First-principles data

* aqueous-phase Ge(GeH3)(OH)2-H, before the bond indicated by the dash is attacked: B3LYP-D4/C-PCM Ge-H distance (bond to the leaving group) 1.534 Å
* silicon-rich amorphous SiN:H containing 13 at.% hydrogen (modeled as Si52N56H16), reaction Si-N + H2 → Si-H + H-N of one molecule with one Si-N bond, for one representative 1.75 Å Si–N bond, attacked Si coordinated by 4 N, leaving N by 3 Si, at 125° and 127° to the breaking bond: r2SCAN+rVV10 (remark: the glass is a bond-switching model) zero-point correction to the energy of the molecule beside the bond before it reacts (relative to the free gas and the empty glass) 0.04 eV, zero-point correction to the reaction energy (from the free gas and the empty glass) 0.26 eV
* reduced-density amorphous InGaZnO4 (ρ = 4.75 g cm⁻³), O atom (bonded to 1 In and 3 Zn; 3.03 Å from the defect) at an O vacancy holding one H (charge -1; as H on metal; the missing O was bonded to 3 In; nearest metals In at 1.6 Å, In at 1.9 Å, In at 2.1 Å, Zn at 3.0 Å and Zn at 3.3 Å): r²SCAN (remark: such values missed their lab check; a learned potential made the glass; it may ionize in a larger cell; metals trap two of the electrons, and in HSE06 such forms are almost never as stable as charge +1; the sign means little, as η is near 1) quadrupole coupling C_Q of ¹⁷O 1.17 MHz, field-gradient asymmetry η 0.99
* C(CH2CH3)CH2CH2CHCH ring adsorbed on Al/Co-terminated CoAl(110): rev-vdW-DF2 net Bader charge on the adsorbate -0.68 e, work function change on adsorption (one adsorbate per 0.91 nm²) -0.91 eV, highest harmonic wavenumber of the adsorbate 3028 cm-1
* gaseous SiPh(OMe)2⁻, singlet, anion of: dimethoxo(phenyl)silicon: ωB97X-D3(BJ) Si-C distance (center to ligand) 1.955 Å, shortest Si-O distance (center to ligand) 1.737 Å, longest Si-O distance (center to ligand) 1.747 Å, smallest C-Si-O angle 94 degrees, largest C-Si-O angle 99 degrees, O-Si-O angle 101 degrees
* H-decorated N dangling bond at an Si–N–Si site close to the Si3N4-on-Si(001) interface, z = 0.7 Å into Si, with z = 0 at interface 1: HISS (remark: one site in one model; a lower structure may be missing; includes a wider rearrangement of the stack; the same calculation in HSE06 missed its lab check) binding energy (positive if bound) relative to a free H atom (Fermi level at the VBM of Si) 4.69 eV
* interstitial H in amorphous In-Ga-Zn oxide (In:Ga:Zn = 2:1:1), 171-atom sample no. 6, Fermi level at the conduction band minimum, against ½H2: DD-PBE0 (remark: a learned potential made the glass; not checked against measurements) formation energy at the most stable site (charge +1) -0.81 eV, formation energy at the most stable site (charge -1, counting only the hydride at -1) 0.74 eV, formation energy at the most stable site (charge -1, as a hydroxyl beside two trapped electrons) 0.51 eV
* carbon-depositing step CH3C* → CH3* + C* on mixed nickel/silicon-terminated NiSi(111): harmonic transition-state theory on rev-vdW-DF2 (remark: this method missed its lab check on barriers) log10 of the forward rate constant in s⁻¹ (200 °C) -9.6, log10 of the forward rate constant in s⁻¹ (300 °C) -5.6, log10 of the forward rate constant in s⁻¹ (400 °C) -2.9
* the reaction RhF2* → RhF* + F* on Al/Rh-terminated RhAl(110): rev-vdW-DF2 (remark: further bonds break past the saddle) Rh-F distance in the transition state (breaking bond) 2.41 Å, magnitude of the transition state's imaginary frequency (rigid slab) 59 cm-1, net Bader charge on the adsorbate in the transition state -1.84 e, zero-point correction to the forward barrier -0.04 eV
* dissociation of BHN(C(CH3)(NCH3))(CH3)* into BN(C(CH3)(NCH3))(CH3)* and H* on Ru(10-15): optB88-vdW//rev-vdW-DF2 (remark: the same calculation in rev-vdW-DF2 missed its lab check; a bond is so stretched that an adsorbate may be little more than its pieces) activation barrier from the adsorbed reactant 0.03 eV
* monoclinic ZrO2(-111), hydroxylated (4.5 bridging OH per nm²), reaction O-H* + Ru(tmm)(CO)3 → O-Ru(CO)3(tmm·H)* (Ru(tmm)(CO)3 = tricarbonyl(trimethylenemethane)ruthenium) at a full inhibitor layer of (dimethylamino)trimethylsilane (bound by SiMe3(NMe2) + H* → SiC3H9* + C2H7N; 3.0 per nm²), 1.33 nm² supercell, gas pressure 10 Pa: transition-state theory on ωB97M-V//r2SCAN+rVV10 (remark: not checked against measurements; from a constrained structure, not a true saddle; with estimated vibrations) log10 of the rate constant of the reaction from the adsorbed state in s⁻¹ (250 °C) -27.9
* the bcc Mo(110) / 7.1 N atoms per nm² / bcc W(110) junction, listed from the bottom up, strained by up to 0.3%, close-packed rows parallel: LAK + Landauer transport (remark: the same calculation in r2SCAN missed its lab check on sharp joins of pure metals; an idealized interface) specific resistance 1.14 fΩ m², mean electron reflection probability (incident from the lower Mo) 61.1 %, mean electron reflection probability (incident from the upper W) 38.1 %, Landauer conductance per area 0.4334 ×10¹⁵ S/m²
* the reaction CH2CH2I* → CH2CHI* + H* on Ir(111): r2SCAN+rVV10//rev-vdW-DF2 (remark: not checked against measurements) reaction energy (each species adsorbed separately) 0.01 eV
* non-crystalline In-Ga oxide of metal composition In:Ga = 1:1, O atom (neighbours Ga at 1.82 Å (which has 4 O), Ga at 1.93 Å (5 O), In at 2.20 Å (5 O)), quenched sample no. 2, free of defects, convolved with a 1 eV broadening function, energies calibrated on the observed peak of ZnO: r2SCAN with a full core hole (remark: not checked against measurements; a learned potential made the glass) peak cross-section of the O K-edge absorption (1st of 4 peaks) 1.06 Mb, peak cross-section of the O K-edge absorption (2nd of 4 peaks) 1.07 Mb, peak cross-section of the O K-edge absorption (3rd of 4 peaks) 0.67 Mb, peak cross-section of the O K-edge absorption (4th of 4 peaks) 0.41 Mb
* a free-standing (111) film of 5 cation layers cut from polar orthorhombic (Pca21) Hf0.5Zr0.5O2, polar axis c, Hf and Zr in alternate planes, with 4 × (O added as a peroxide) on each face per 45 Å² cell: r2SCAN+rVV10 (remark: not checked against measurements) effective coordination number in cation layer 1 (counted from the polarization's positive face) 7.3, effective coordination number in cation layer 2 (counted from the polarization's positive face) 6.4, effective coordination number in cation layer 3 (counted from the polarization's positive face) 6.6, effective coordination number in cation layer 4 (counted from the polarization's positive face) 6.4, effective coordination number in cation layer 5 (counted from the polarization's positive face) 7.3
* the reaction Ni(iPr-dad)2(g) + 2 SiH4(g) → NiSi2(s) + iPr-dad(g) + CH3CHCH2(g) + CH2CCH2(g) + 2 HCN(g) + 6 H2(g), iPr-dad: 1,4-diisopropyl-1,4-diazabutadiene: rev-vdW-DF2 (remark: this method missed its lab check, putting depositions too far uphill) electronic reaction energy 5.06 eV, reaction free energy with each gas at 1 bar (200 °C) -1.52 eV, reaction free energy with each gas at 1 bar (300 °C) -2.70 eV, reaction free energy with each gas at 1 bar (400 °C) -3.89 eV
* NHN* decomposition to N2* + H* over Mo/N-terminated β-Mo2N(001): harmonic transition-state theory on optB88-vdW//rev-vdW-DF2 (remark: the same calculation in rev-vdW-DF2 missed its lab check on barriers) log10 of the forward rate constant in s⁻¹ (200 °C) 4.8, log10 of the forward rate constant in s⁻¹ (300 °C) 6.3, log10 of the forward rate constant in s⁻¹ (400 °C) 7.4, log10 of the backward rate constant in s⁻¹ (300 °C, per site at unit coverages) 2.9
* Li_W substitutional defect in amorphous W2N, mean of the per-site values: r²SCAN (remark: not checked against measurements; a learned potential made the glass) substitution energy (against bulk Li and bulk W) 0.46 eV
* polar o-HfO2 with 3.12% of the cations replaced by Sr and 1.56% of the O sites left vacant as compensation, biaxially strained (-3%) (001) film, one Hf31SrO63 special quasi-random supercell, monodomain state, direction 1 the long axis and direction 3 the polar axis, with P measured from fluorite: GGA-PBEsol (remark: not checked against measurements; functionals disagree widely) piezoelectric constant e33 -0.53 C/m²
* dissociation of adsorbed WO2Cl into adsorbed WOCl and O on W(110): r2SCAN+rVV10//rev-vdW-DF2 (remark: the same calculation in rev-vdW-DF2 missed its lab check) activation barrier from the adsorbed reactant 0.11 eV
* gaseous SiH3(Me-amd), name: (N,N'-dimethylacetamidinato)silane: ωB97M-V//ωB97X-D3(BJ) (remark: not checked against measurements) vertical ionization energy 8.18 eV, adiabatic ionization energy (the cation is rearranged) 7.27 eV
* single Pb atom on freestanding 1T-ZrS2 monolayer with two S vacancies at nearest sites on opposite faces: RPBE on r2SCAN+rVV10 geometries (remark: the same calculation in r2SCAN+rVV10 missed its lab check; may not be converged; the empty opening is metastable) energy relative to the free atom (at the transition state for passing through) -0.62 eV, energy relative to an adatom on the pristine sheet (at the transition state for passing through) 1.38 eV
* α-quartz SiO2(0001) with 9.7 geminal silanols per nm², after adsorbing 1.4 HF per nm², 1.44 nm² cell: RPBE//r2SCAN+rVV10 shift of the vacuum level from the unmodified surface (against the potential deep in the slab) -0.33 eV
* Si_W substitutional defect at the coincidence-site interface of tetragonal-phase WSi2(110) and Ti-terminated TiN(111), 0.71 nm² per antisite atom, 4:9 surface unit cells, rotation angle 0.2°, misfit strains of 1.2% and 0.4% taken up by TiN: GGA-PBEsol (remark: not checked against measurements; an idealized interface, with no sites tried inside the TiN) segregation energy from a substitutional site in bulk WSi2 (negative if bound) (most stable site) -3.75 eV